First-principles data

r2SCAN meta-GGA run on Lu5Sn3 [P63/mcm] finished: atomisation energy per atom = 4.64 eV/atom
HSEsol run on LaCuOTe [P4/nmm] finished: formation energy per atom = -2.11 eV/atom